We ran rev-vdW-DF2 on the Si-terminated (101̄1) slab of hexagonal MoSi₂ with adsorbed cyclic CH(SiH₃)CHCHCHCH (remark: this method missed its lab check on binding energies) and found that its Gibbs adsorption energy within the harmonic approximation at 200 °C and 10 Pa is 0.19 eV, its Gibbs adsorption energy within the harmonic approximation at 300 °C and 10 Pa is 0.47 eV and its Gibbs adsorption energy within the harmonic approximation at 400 °C and 10 Pa is 0.75 eV. When AlH(CH3)2 adsorbed on Al/Rh-terminated RhAl(110) is calculated with r2SCAN+rVV10//rev-vdW-DF2 (remark: the same calculation in rev-vdW-DF2 missed its lab check on binding energies; a bond is so stretched that an adsorbate may be little more than its pieces), the Gibbs adsorption energy within the harmonic approximation at 200 °C and 10 Pa is -1.45 eV, the Gibbs adsorption energy within the harmonic approximation at 300 °C and 10 Pa is -1.19 eV and the Gibbs adsorption energy within the harmonic approximation at 400 °C and 10 Pa is -0.94 eV. When BH₂Cl on Rh(211) is calculated with r2SCAN+rVV10//rev-vdW-DF2 (remark: the same calculation in rev-vdW-DF2 missed its lab check on binding energies; the slab's lower magnetic state isn't used), the Gibbs adsorption energy within the harmonic approximation at 200 °C and 10 Pa is -1.71 eV, the Gibbs adsorption energy within the harmonic approximation at 300 °C and 10 Pa is -1.45 eV and the Gibbs adsorption energy within the harmonic approximation at 400 °C and 10 Pa is -1.19 eV. We ran r2SCAN+rVV10//rev-vdW-DF2 on CH3CH2NHCH3 adsorbed on Ru(10-15) (remark: the same calculation in rev-vdW-DF2 missed its lab check on binding energies) and found that its Gibbs adsorption energy within the harmonic approximation at 200 °C and 10 Pa is -0.75 eV, its Gibbs adsorption energy within the harmonic approximation at 300 °C and 10 Pa is -0.49 eV and its Gibbs adsorption energy within the harmonic approximation at 400 °C and 10 Pa is -0.23 eV. When SiI₂ on Mo(111) is calculated with optB88-vdW//rev-vdW-DF2 (remark: the same calculation in rev-vdW-DF2 missed its lab check on binding energies), the Gibbs adsorption energy within the harmonic approximation at 200 °C and 10 Pa is -2.73 eV, the Gibbs adsorption energy within the harmonic approximation at 300 °C and 10 Pa is -2.46 eV and the Gibbs adsorption energy within the harmonic approximation at 400 °C and 10 Pa is -2.20 eV. When ring fragment cyclo[C(CH₂CH₃)(SiH₃)CHCHCHCH] adsorbed on the Si-terminated CoSi₂(111) facet is calculated with rev-vdW-DF2 (remark: this method missed its lab check on binding energies), the Gibbs adsorption energy within the harmonic approximation at 200 °C and 10 Pa is 0.71 eV, the Gibbs adsorption energy within the harmonic approximation at 300 °C and 10 Pa is 0.97 eV and the Gibbs adsorption energy within the harmonic approximation at 400 °C and 10 Pa is 1.23 eV. We ran rev-vdW-DF2 on (CH₃)₃CNH₂ on Si-terminated Mo₅Si₃(110) (remark: this method missed its lab check on binding energies) and found that its Gibbs adsorption energy within the harmonic approximation at 200 °C and 10 Pa is 0.31 eV, its Gibbs adsorption energy within the harmonic approximation at 300 °C and 10 Pa is 0.57 eV and its Gibbs adsorption energy within the harmonic approximation at 400 °C and 10 Pa is 0.84 eV. We ran rev-vdW-DF2 on adsorbed SiI₃CH₂CHCH₂ on Ni/Si-terminated NiSi(111) (remark: this method missed its lab check on binding energies) and found that its Gibbs adsorption energy within the harmonic approximation at 200 °C and 10 Pa is -0.31 eV, its Gibbs adsorption energy within the harmonic approximation at 300 °C and 10 Pa is 0.02 eV and its Gibbs adsorption energy within the harmonic approximation at 400 °C and 10 Pa is 0.35 eV. We ran optB88-vdW//rev-vdW-DF2 on Al(C2H5)2Cp adsorbed on Al-terminated γ-TiAl(110) (remark: the same calculation in rev-vdW-DF2 missed its lab check on binding energies; some starts fell apart, so it may be short-lived) and found that its Gibbs adsorption energy within the harmonic approximation at 200 °C and 10 Pa is 0.31 eV, its Gibbs adsorption energy within the harmonic approximation at 300 °C and 10 Pa is 0.61 eV and its Gibbs adsorption energy within the harmonic approximation at 400 °C and 10 Pa is 0.92 eV. When NH₃(ads) on HfSi(210) (Si-term., b < c < a) is calculated with rev-vdW-DF2 (remark: this method missed its lab check on binding energies), the Gibbs adsorption energy within the harmonic approximation at 200 °C and 10 Pa is -0.19 eV, the Gibbs adsorption energy within the harmonic approximation at 300 °C and 10 Pa is 0.02 eV and the Gibbs adsorption energy within the harmonic approximation at 400 °C and 10 Pa is 0.23 eV. When CH₃CH₂CH₃ on Si-terminated NiSi₂(111) is calculated with optB88-vdW//rev-vdW-DF2 (remark: the same calculation in rev-vdW-DF2 missed its lab check on binding energies), the Gibbs adsorption energy within the harmonic approximation at 200 °C and 10 Pa is 0.72 eV, the Gibbs adsorption energy within the harmonic approximation at 300 °C and 10 Pa is 0.93 eV and the Gibbs adsorption energy within the harmonic approximation at 400 °C and 10 Pa is 1.14 eV. When the TaBr₄ adsorbate on an ε-TaN(101̄1) slab with N termination is calculated with optB88-vdW//rev-vdW-DF2 (remark: the same calculation in rev-vdW-DF2 missed its lab check on binding energies; some starts fell apart, so it may be short-lived), the Gibbs adsorption energy within the harmonic approximation at 200 °C and 10 Pa is -3.96 eV, the Gibbs adsorption energy within the harmonic approximation at 300 °C and 10 Pa is -3.66 eV and the Gibbs adsorption energy within the harmonic approximation at 400 °C and 10 Pa is -3.36 eV. We ran optB88-vdW//rev-vdW-DF2 on SiH2F2 adsorbed on Si-terminated ZrSi2(021) (axes c < a < b) (remark: the same calculation in rev-vdW-DF2 missed its lab check on binding energies) and found that its Gibbs adsorption energy within the harmonic approximation at 200 °C and 10 Pa is 0.81 eV, its Gibbs adsorption energy within the harmonic approximation at 300 °C and 10 Pa is 1.04 eV and its Gibbs adsorption energy within the harmonic approximation at 400 °C and 10 Pa is 1.26 eV. When Ti(CH3)2Cp2 adsorbed on Si-terminated C54-TiSi2(111) is calculated with rev-vdW-DF2 (remark: this method missed its lab check on binding energies), the Gibbs adsorption energy within the harmonic approximation at 200 °C and 10 Pa is 0.66 eV, the Gibbs adsorption energy within the harmonic approximation at 300 °C and 10 Pa is 0.93 eV and the Gibbs adsorption energy within the harmonic approximation at 400 °C and 10 Pa is 1.19 eV. We ran RPBE//rev-vdW-DF2 on WI₄ on W(110) (remark: the same calculation in rev-vdW-DF2 missed its lab check on binding energies; some starts fell apart, so it may be short-lived) and found that its Gibbs adsorption energy within the harmonic approximation at 200 °C and 10 Pa is -3.30 eV, its Gibbs adsorption energy within the harmonic approximation at 300 °C and 10 Pa is -3.00 eV and its Gibbs adsorption energy within the harmonic approximation at 400 °C and 10 Pa is -2.71 eV. We ran r2SCAN+rVV10//rev-vdW-DF2 on AlH2Cl adsorbed on Ir(111) (remark: the same calculation in rev-vdW-DF2 missed its lab check on binding energies; a bond is so stretched that an adsorbate may be little more than its pieces) and found that its Gibbs adsorption energy within the harmonic approximation at 200 °C and 10 Pa is -3.47 eV, its Gibbs adsorption energy within the harmonic approximation at 300 °C and 10 Pa is -3.22 eV and its Gibbs adsorption energy within the harmonic approximation at 400 °C and 10 Pa is -2.97 eV.